Calculated properties

- CdS(10-10) covered by HfSi$_2$: r2SCAN with HSE06 band edges (remark: this method failed a lab check: a barrier's change between two contacts on one III–V crystal; this method failed a lab check: a barrier's change between two nitrides or other such compounds on Si or Ge) n-type Schottky barrier 0.12 eV, p-type Schottky barrier 2.04 eV
- Pm-3n Nb3Te(100) on Pm-3n Nb3Sn(100): r2SCAN+rVV10 work of separation W$_{sep}$ 4.90 J m⁻², shortest distance across the interface 2.65 Å, contact potential V$_c$ -0.34 eV
- TiSe$_2$(0001) [P-3m1]/CoCr$_2$O$_4$(111) [Fd-3m] junction: r2SCAN+rVV10 shortest distance across the interface 1.94 Å, dipole-induced potential shift at the interface 0.24 eV
- film of YGe$_3$(010) [Cmcm] on LaAsTe(001) [Pnma]: r2SCAN+rVV10 with HSE06 band edges (remark: this method failed a lab check: a barrier's change between two metals on one substrate) n-type Schottky barrier -0.17 eV, p-type Schottky barrier 0.62 eV
- ZrO$_2$(110) [P2$_1$/c]/TiN(100) [Fm-3m] junction: r2SCAN+rVV10 (remark: this method missed its lab check) out-of-plane static ε$_r$ of the film 21.3
- LiO(10-10) [P6$_3$/mmc] on a PbTiO$_3$(210) [P4mm] substrate: r2SCAN+rVV10 with HSE06 band edges valence-band offset (film minus the substrate) -1.03 eV, conduction-band offset (film minus the substrate) 0.47 eV
- Fe(110)/TaN-terminated ε-Fe2N-structured Ta$_2$N(−12−11) interface: r2SCAN+rVV10 (remark: this method failed its lab check) work of separation W$_{sep}$ 4.16 J m⁻², metal–substrate work of adhesion W$_a$ (not exceeding 2σ_metal) 4.16 J m⁻², equilibrium wetting angle θ$_{eq}$ 62 °
- TaC(100) [Fm-3m]/CdCN$_2$(11-20) [R-3m] junction: r2SCAN+rVV10 (remark: this method failed a lab check: work of separation) work of separation W$_{sep}$ 1.10 J m⁻²